r2SCAN run on Ag₈Ru₈O₂₇ (P-1) finished: cell volume per atom = 14.2 A^3/atom
r2SCAN run on Sr₂TaO₃N (Imm2) finished: cell volume per atom = 14.8 A^3/atom
r²SCAN+rVV10 run on CsSc₂₀S₂₂ (Pmm2) finished: cell volume per atom = 19.3 A^3/atom
r2SCAN run on ZnGaPS (Pmn2₁) finished: cell volume per atom = 19.9 A^3/atom
r2SCAN run on Ce₂AsO₂ (P6₃/mmc) finished: cell volume per atom = 19.1 A^3/atom
r²SCAN+rVV10 run on NaTlIn2Se4 (R-3m) finished: cell volume per atom = 25.1 A^3/atom
r²SCAN+rVV10 run on Ag₄PbMg₁₃In₂Te₂₀ (I-4) finished: cell volume per atom = 33.5 A^3/atom
PBEsol run on Au4Ti11N8 (R-3m) finished: cell volume per atom = 11.6 A^3/atom